Calculated properties

body-centered cubic Sr, (311) surface plane, 6.5 Å film by PBEsol (remark: doubtful) → near-Fermi-level density of states (DOS, window half-width ≈ 0.2 eV) 1.221 states/eV per atom
C1 Ge2 Si1 [R3m], (11-20) surface plane, 5.3 Å film by PBE (remark: doubtful) → near-Fermi-level density of states (DOS, window half-width ≈ 0.2 eV) 0.141 states/eV per atom